Calculated properties

## product complex (PC) of the gas-phase silylation reaction Ti(CH₃CH(CH₃)O)4 + Si₂H₆ → Ti(CH₃CH(CH₃)O)3(SiH₃) + SiH₃OCH(CH₃)₂, in the singlet electronic state
ωB97X-D3(BJ) results
Ti-O distance (bond that the reaction breaks): 2.15 Å
Ti-O Mayer bond order (bond that the reaction breaks): 0.28
Si-Si distance (bond that the reaction breaks): 4.42 Å
Si-Si Mayer bond order (bond that the reaction breaks): 0.00
Ti-Si distance (bond that the reaction forms): 2.56 Å
Ti-Si Mayer bond order (bond that the reaction forms): 0.90

## amorphous In-Ga oxide (In:Ga = 2:1), Ga atom (bonded to 5 O; 3.34 Å from the defect) at interstitial H (charge -1; as H on metal; nearest metals In at 1.9 Å, In at 1.9 Å, Ga at 2.6 Å, In at 3.2 Å and Ga at 3.3 Å)
r²SCAN results
remark: not checked against measurements; a learned potential made the glass; usually not the lowest form at this charge; includes a lasting rearrangement of the glass; without the cell's charged background, about 0.2 eV higher per unit of positive charge; with the core hole its sign may differ
initial-state Ga 1s binding-energy shift (relative to its element's mean in the defect-free film): 0.00 eV
initial-state Ga 1s binding-energy shift (relative to the same atom without the defect): 0.01 eV

## hafnon (hafnium orthosilicate), vacancy-B pair (V_O–B_Si), charge +1, atom: Hf with 7 O at 1.99 to 2.26 Å, 2.3 Å from the defect
r²SCAN ΔSCF results
remark: such values missed their lab check, which had only other elements; the frozen core may make Hf's shifts 10 to 20% too large
core-level Hf 4f binding-energy shift (relative to the perfect crystal): 0.60 eV
initial-state part of the Hf 4f shift (relative to the perfect crystal): 0.60 eV
final-state (screening) part of the Hf 4f shift (relative to the perfect crystal): 0.00 eV

## niobium subnitride in P-31m, vacancy-assisted Bi migration, substituting for Nb, as a complex with a vacant Nb site
RPBE on r²SCAN geometries results
remark: not checked against measurements; the host rearranges differently round the pair and the lone vacancy
solute-vacancy binding energy (positive if they attract): 1.56 eV

## Ga vacancy near the interface between Al₂O₃ and Ga-terminated GaAs(001), at 6.1 Å into GaAs off interface 1, the cation-terminated GaAs (001) upper face bordering Al₂O₃, with bonds to 4 As
TASK results
remark: one site in one model; not converged with the cell's size; a broken-symmetry spin state; the same calculation in HSE06 missed its lab check
effective correlation energy U (charge -2): 0.37 eV

## hydroxylated m-HfO₂(-111) with 2.3 terminal and 2.3 bridging OH groups per nm², band of the torsion of OH bonded to Hf (mixed with the Hf-O stretch of OH bonded to Hf; one mode per cell) at the reacting site before the step OH* + MeSO3H → O3SMe* + H2O, 1.3 nm² per periodic cell
GGA-PBEsol results
remark: not checked against measurements
infrared intensity (per cell, field normal to the surface): 39 km/mol

## bare Cu(100), reaction MoCl5 → MoCl4* + Cl* (dissociative adsorption), 1.01 nm² cell
transition-state theory on r²SCAN+rVV10 results
remark: this method missed its lab check on barriers; the saddle may be that of another motion
log10 of the rate constant of crossing the barrier in s⁻¹ (from the adsorbed state, 100 °C): 9.6
log10 of the rate constant of crossing the barrier in s⁻¹ (from the adsorbed state, 200 °C): 10.3
log10 of the rate constant of crossing the barrier in s⁻¹ (from the adsorbed state, 300 °C): 10.8
log10 of the rate constant of crossing the barrier in s⁻¹ (from the adsorbed state, 400 °C): 11.1

## clean Pd(111), reaction AlMe3 → AlMe2* + Me* (dissociative adsorption), in-plane supercell area 1.05 nm²
rev-vdW-DF2//r²SCAN+rVV10 results
remark: not checked against measurements; its electronic state is in doubt
adsorption energy before reaction (negative if bound): -1.96 eV
reaction energy (from the separated reactants to the product): -2.23 eV

## reaction Ni(EtCp)2* → Ni(cyclo[C(CHCH3)CHCHCHCH])(EtCp)* + H* on Al/Ni-terminated NiAl(110) precovered with 1.8 CH3CH(CH2)CH3 per nm², slab cell with a surface area of 1.64 nm²
optB88-vdW//rev-vdW-DF2 results
remark: the same calculation in rev-vdW-DF2 missed its lab check on clean surfaces' barriers; it binds differently on the clean surface
energy of the transition state less that on the clean surface, both relative to the gas: -0.46 eV

## an extra Sc atom in hydrogenated amorphous silicon carbide (SiC:H) with 42% H, charge +3, mean over cells' lowest sites
r²SCAN results
remark: this method missed its lab check; the glass is a bond-switching model; charge or spin leaves the guest in some cells
distance from Sc to its nearest atom: 2.01 Å

## amorphous Ga-Zn oxide (Ga:Zn = 1:1), O atom (bonded to 1 Ga and 2 Zn; 3.52 Å from the defect) at interstitial H (charge +1; as a hydroxyl; nearest metals Ga at 2.4 Å, Zn at 2.6 Å, Ga at 3.2 Å, Zn at 3.4 Å and Zn at 3.6 Å)
LAK on r²SCAN geometries results
remark: such values missed their lab check; a learned potential made the glass; includes a lasting rearrangement of the glass
quadrupole coupling C_Q of ¹⁷O: 4.24 MHz

## MoI₄(ads) → MoI₃(ads) + I(ads) on Mo(110) at an Al precoverage of 14.3 nm⁻², slab cell with a surface area of 1.12 nm²
harmonic transition-state theory on rev-vdW-DF2 results
remark: this method missed its lab check on clean surfaces' barriers; may be too fast, as any rise to the separated fragments isn't counted
log10 of the forward rate constant in s⁻¹ (200 °C): 9.5
log10 of the forward rate constant in s⁻¹ (300 °C): 10.0
log10 of the forward rate constant in s⁻¹ (400 °C): 10.4
log10 of the reaction probability per collision from the gas (300 °C): 0.0

## surface step Rh(CH₂CHCH₂)(CO)₂(ads) → Rh(CO)₂(ads) + CH₂CHCH₂(ads) on Al/Rh-terminated RhAl(110) with a preadsorbed CH₂CHCH₂ coverage of 2.0 nm⁻², slab cell with a surface area of 1.01 nm²
RPBE//rev-vdW-DF2 results
remark: the saddle has no imaginary mode on a rigid slab; the saddle is mainly another motion than the bond's breaking
activation barrier from the adsorbed reactant: 0.89 eV
energy of the transition state relative to the gas-phase reactant: 0.18 eV
energy of the transition state less that on the clean surface, both relative to the gas: 0.87 eV

## the aqueous cleavage of the Si-N bond of SiF2-NH in the ring SiF2NH(SiH2NH) (a cluster model of silicon nitride) by water (helped by H3PO4), 3 further explicit waters, etchant at 1 mol/L, an alternative to the lowest path found, associative path
PBE0-D3(BJ)/SMD//B3LYP-D4 results
remark: this method missed its lab check; ωB97M-V's Si-N barriers are far below those from measured etch rates
Gibbs energy barrier at 25 °C (largest rise from the reactants or any minimum reached first): 79.2 kJ/mol

## Rh in Fm-3m, solute Mn on the (111) surface, unreconstructed, with the B step (close-packed, with a triangular microfacet), on the vicinal (332) surface with terraces 12.3 Å wide, one Mn per 8.0 Å of step, with Mn as an adatom on the terrace, in an hcp hollow
RPBE on rescaled PBEsol geometries results
magnetic moment of Mn: 4.0 μB

## an interstitial N2 molecule in amorphous InGaZnO4 of low density (5.24 g/cm³), mean over sites beside voids
HISS results
remark: a learned potential made the glass; not checked against measurements; a lower hop is often missed; one hop doesn't show how mobile it is; the sites that gave a value needn't be typical
lowest single-hop barrier (charge 0, N2 moves to another place): 1.87 eV